{"formula": "Y adatom on a free-standing h-BN monolayer with a 21.8° 5-7 grain boundary with N-N bonds", "case": "binding site reached from above, in-plane periodic sheet, 96 atoms per cell excluding the adatom", "xc": "r²SCAN+rVV10", "remark": "the cell has a second, opposite boundary", "highest filled level relative to the vacuum (on the atom's side) [eV]": -3.15, "lowest empty level relative to the vacuum (on the atom's side) [eV]": -2.48}
{"formula": "initial complex of Nb(CH₃)₂F₃ with Al(CH₃)₃ on the gas-phase ligand-exchange pathway to Nb(CH₃)₃F₂ + Al(CH₃)₂F", "case": "2S+1 = 1", "xc": "ωB97X-D3(BJ)", "entropy at 298 K and 1 bar relative to the separated reactants [J/(mol K)]": -172.7, "total Hirshfeld charge on the first reactant's atoms [e]": 0.15}
{"formula": "polar orthorhombic (Pca21) HfO2 with Y on 12.5% of the cation sites and compensating vacancies on 3.12% of the O sites", "case": "(001) film at -2% biaxial strain, one quasi-random Hf28Y4O62 cell, lowest unconstrained path found for polarization reversal in 32 formula units", "xc": "r²SCAN", "remark": "not checked against measurements", "switching barrier [meV per formula unit]": 39.6}
{"formula": "zinc-blende GaAs", "case": "point defect Sb_Ga, minimum-energy configuration at every charge state", "xc": "r²SCAN", "relaxation volume (charge +2, Fermi level at the valence band top) [Å³]": 17.1, "relaxation volume (charge +2, Fermi level at the conduction band bottom) [Å³]": 52.5, "slope of the formation energy with tensile biaxial strain in the (001) plane (charge +2, Fermi level at the valence band top) [meV/%]": -88, "slope of the formation energy with tensile strain under uniaxial stress along [110] (charge +2, Fermi level at the valence band top) [meV/%]": -43}
{"formula": "amorphous InGaZnO₄ slab bearing 6.9 OH per square nanometer of surface", "case": "band of the antisymmetric Mo-O stretch of O bonded to Mo (one mode per cell) at the reacting site before the step O-H* + O-MoO2Cl* → (O)2MoO2* + HCl (earlier: MoO2Cl2 binds at O-H and loses Cl as HCl), 1.2 nm² surface cell", "xc": "r²SCAN+rVV10", "remark": "one small patch, and a learned potential made the glass", "mean length of the stretching bonds [Å]": 1.708, "Cartesian force constant between the bond's two atoms (along the bond) [eV/Å²]": 43.3}
{"formula": "I-doped wurtzite CdSe (P6₃mc) with I on 1.39% of the Se sites (2.4×10²⁰ cm⁻³)", "case": "non-SOC calculation, ordered array of charge-neutral dopants, undoped r2SCAN+rVV10 cell parameters", "xc": "TASK on r²SCAN geometries", "remark": "the same calculation in HSE06 missed its lab check", "computed change in the band gap on doping (between the host-like band edges) [eV]": -0.010}
{"formula": "a shorted capacitor of wurtzite Al0.67Sc0.33N (0001) between Mo(110) electrodes", "case": "8 cation planes thick, ordered alloy with zigzag chains of the rarer cation, bcc Mo strained to fit the film, single domain, with Y in place of all the outermost cations at its top interface", "xc": "r²SCAN+rVV10", "remark": "not checked against measurements; an interface reacted; carriers spilled into the film in r2SCAN+rVV10, so barriers and fields reflect a pinned band edge, not the interface; such voltages were far off in lab checks, mostly with the wrong sign", "built-in voltage (top electron barrier minus bottom, at zero displacement field) [V]": -0.59}
{"formula": "reaction Hf(NH2)CpCl* → HfCpCl* + NH2* on Hf/N-terminated HfN(100)", "xc": "r²SCAN+rVV10//rev-vdW-DF2", "remark": "this method puts whole depositions too far uphill", "reaction energy (each species adsorbed separately) [eV]": 0.50}
{"formula": "(001)-(2×1) surface of Ge, clean away from the reaction site", "case": "reaction CH2* → CH* + H* (decomposition of an adsorbed fragment; the group's H moves to a surface Ge atom that is two bonds from its site) bridging the two atoms of one dimer (Ge and Ge), 2.56 nm² supercell", "xc": "r²SCAN+rVV10", "remark": "not checked against measurements; other bonds change too; the initial surface has a lower form; the surface rearranged as it relaxed", "reaction energy [eV]": 1.27}
{"formula": "a-InZnO (In:Zn = 1:1)", "case": "H atom (neighbours In at 1.83 Å (which has 5 O), In at 2.07 Å (5 O), In at 2.29 Å (4 O); nearest O at 2.50 and 2.61 Å; H at 2.20 Å) at an O vacancy holding two H (charge 0; as two H on metals; the missing O was bonded to 3 In and 1 Zn; nearest metals Zn at 1.9 Å, In at 2.1 Å, In at 2.2 Å, In at 2.8 Å and In at 3.0 Å)", "xc": "HSE06 on r²SCAN geometries", "remark": "such values missed their lab check, which had only other elements; a learned potential made the glass", "quadrupole coupling C_Q of ²H [MHz]": 0.044, "field-gradient asymmetry η": 0.72}
{"formula": "pre-reaction complex of the gas-phase protolysis BCl₃ + (CH₃)₃CNH₂ → BCl₂NHC(CH₃)₃ + HCl", "case": "2S+1 = 1", "xc": "ωB97X-D3(BJ)", "B-Cl distance (bond that the reaction breaks) [Å]": 1.85, "B-Cl Mayer bond order (bond that the reaction breaks)": 1.15, "H-N distance (bond that the reaction breaks) [Å]": 1.02, "H-N Mayer bond order (bond that the reaction breaks)": 0.92, "B-N distance (bond that the reaction forms) [Å]": 1.63, "B-N Mayer bond order (bond that the reaction forms)": 0.82}
{"formula": "O_i near the SiO₂/Al₀.₂₅Ga₀.₇₅N interface, both polar faces of Al₀.₂₅Ga₀.₇₅N", "case": "0.5 Å into the amorphous SiO2 from interface 2, the N face, (000-1), of Al0.25Ga0.75N against SiO2, bonded to 1 Ga + 1 Si at charge +2, bonded to 1 Ga + 1 Si at charge -2", "xc": "HISS", "remark": "one site in one model; includes a wider rearrangement of the stack; the defect moves or rebonds away from this site; an unsure charge correction; its depth differs with its charge; the same calculation in HSE06 missed its lab check", "effective correlation energy U (charge -1) [eV]": -2.50}